First-principles data

orthorhombic ordered Sr0.5Ca0.5Au2 (Immm) by r²SCAN → strontium 4d density of states at the Fermi energy per eV per strontium atom 0.30, calcium 3d density of states at the Fermi energy per eV per calcium atom 0.24, gold 5d density of states at the Fermi energy per eV per gold atom 0.044
monoclinic Na3OsO4(OH)2 (P2_1/m) by r²SCAN → B/G 2.24, longitudinal elastic wave velocity (vl) 3.98 km s⁻¹, shear-wave speed cs 2.11 km s⁻¹, vm 2.35 km s⁻¹, TD 311 K, minimum lattice thermal conductivity 0.90 W m⁻¹ K⁻¹
BaMgGeSe4 (P21/m) by r2SCAN+rVV10 shifted to the HSE06 gap → long-wavelength index of refraction 2.42, optical dielectric constant 5.87, optical constant n at 589 nm 2.59, long-wavelength birefringence 0.079, birefringence (λ = 589 nm) 0.058, direct optical absorption onset E_onset at 1 μm⁻¹ 2.42 eV
tetragonal TaNb2Si2 (P4/mbm) by r²SCAN → mean atoms-in-molecules (AIM) charge on Ta 0.62 e, mean atoms-in-molecules (AIM) charge on Nb 0.83 e, mean atoms-in-molecules (AIM) charge on Si -1.14 e
monoclinic Hf2CuAs (P2_1/m) by r²SCAN → elastic shear modulus 88.1 GPa, Young's modulus (Y) 222 GPa, Poisson's ratio (μ) 0.26, density 11.8 g/cm^3, bulk modulus 153 GPa, universal anisotropy index A^U 0.40
trigonal SrAl(PO4)2 (P-3m1) by r²SCAN → 450 nm reflectance 2 %, 550 nm reflectance 3 %, 633 nm reflectance 3 %, 650 nm reflectance 3 %
Zr2AgIn (I4/mmm) by r²SCAN → wavelength at the reflectance minimum 510 nm, reflectance at the dip 45 %
orthorhombic Mn3FeP2 (Pmc2_1) by r²SCAN → net spin moment 0.0 Bohr magnetons per atom